DFT results

β-Ga2O3 in C2/m, Ca on Ga's site next to Li on Ga's site, charge 0, spin 1/2, on the Ga site with 4 O at a mean 1.84 Å and the Ga site with 6 O at a mean 2.00 Å, about C1 symmetry, nucleus: O with 3 Ga at 1.84 to 1.94 Å, 2.57 Å from the atom with the most spin by DFT-HSE06 → p contribution to the site's PAW-sphere spin magnetisation 0.010 electrons
reaction RhCp(CO)2* → RhCp(CO)* + CO* on Rh(100) by optB88-vdW//rev-vdW-DF2 (remark: the same calculation in rev-vdW-DF2 missed its lab check) → E$_{TS}$ − E(gas-phase reactant) -3.81 eV
Ti in P6$_3$/mmc, #194, freestanding 0.93-nm-thick (0001)-oriented thin film, 4-monolayer film, J ∥ [11-20], 300 K by DFT-r2SCAN (remark: not checked against measurements; the relaxation wasn't fully converged; magnetic here, unlike the bulk, perhaps spuriously; functionals differ widely on its moments; very sensitive to the Fermi level) → G$_{ball}$/W (ΔE$_F$ = -0.2 eV) 5.39 G₀/nm, G$_{ball}$/W (ΔE$_F$ = -0.1 eV) 4.94 G₀/nm, G$_{ball}$/W (ΔE$_F$ = +0.1 eV) 9.34 G₀/nm, G$_{ball}$/W (ΔE$_F$ = +0.2 eV) 12.2 G₀/nm
amorphous In-Ga-Zn oxide (In:Ga:Zn = 1:3:6), Zn atom (with a share of the trapped electrons; neighbours O at 1.96, 2.07 and 2.26 Å; nearest metal Zn at 2.45 Å; 1.64 Å from the defect) at an O vacancy (charge 0; the missing O was bonded to 4 Zn; nearest metals Zn at 1.6 Å, Zn at 1.8 Å, Zn at 1.8 Å, Zn at 2.9 Å and Zn at 3.1 Å) by DFT-r2SCAN (remark: not checked against measurements; a learned potential made the glass; with the core hole its sign may differ) → Zn 1s binding energy shift without final-state effects, relative to the Zn average in the defect-free film 1.05 eV, initial-state chemical shift of the Zn 1s XPS binding energy from the same atom's defect-free value 0.60 eV
otherwise clean Si(001)-2×1 with a top layer of Ge, reaction Ga(C2H5)2* → GaC2H5* + H* + C2H4(g) (β-hydride elimination; the group's β H atom goes to a surface Ge atom that is three or more bonds from its site) at the two atoms of one dimer (Ge-Ga(C2H5)2 and Ge-H), 2.36 nm² surface cell by r2SCAN+rVV10 (remark: the surface rearranged as it relaxed) → saddle-point distance R(H···Ge) of the bond formed in the reaction 1.64 angstrom, saddle-point distance R(C···H) of the bond broken in the reaction 1.59 angstrom, transition-state Ga-C bond length, shorter of the two bonds broken 2.31 angstrom, transition-state Ga-C bond length, longer of the two bonds broken 3.32 angstrom, lower bound on the magnitude of the unstable-mode frequency at the transition state 554 cm⁻¹
(100) surface of TiN, initially bare, where 2.8 N per nm² are each replaced by 3 Cl, recoil ejection of TiCl from the surface, one trajectory at a recoil energy of 10.74 eV, collective outward-normal kick to TiCl including bridging ligands, 1 Ti-N, 3 Ti-Cl and 1 Cl-Ti surface bonds, Ti 0.48 Å below the highest atom, 0.71 nm² cell, 0 K by r2SCAN molecular dynamics → net restoring force F acting on the recoiling TiCl at 10.28 fs 2.75 eV/Å, net restoring force F acting on the recoiling TiCl at 21.52 fs 1.50 eV/Å, net restoring force F acting on the recoiling TiCl at 32.94 fs 1.69 eV/Å, net restoring force F acting on the recoiling TiCl at 46.29 fs 2.18 eV/Å, net restoring force F acting on the recoiling TiCl at 59.53 fs 2.20 eV/Å, net restoring force F acting on the recoiling TiCl at 74.53 fs 2.35 eV/Å
Cl-terminated Si(100)-(2×1) (one Cl per dimer atom), O atom (in CH2O; bonded to C, and to Si of the surface) of reacted HCHO (inserted into a surface Si-Si bond), 0.85 nm⁻² coverage by PBEsol ΔSCF on r2SCAN+rVV10 geometries (remark: other products may be lower) → O 1s BE (vs. E$_{vac}$ of the adsorbate-free surface, one-point calibration to experiment) 537.39 eV
surface-hydroxylated m-HfO$_2$(001) (7.6 OH_br/nm²), O atom (bonded to N, and to Hf of the surface) of intact adsorbed N2O, 0.95 nm⁻² coverage by r2SCAN ΔSCF on r2SCAN+rVV10 geometries (remark: not checked against measurements; less sure, as electrons probably drifted into a level that the hole pulls down) → ΔBE(O 1s) vs. O bonded to N in N$_2$O(g) -0.82 eV, screening contribution to the O 1s binding energy shift with respect to O bound to N in gaseous N$_2$O -1.64 eV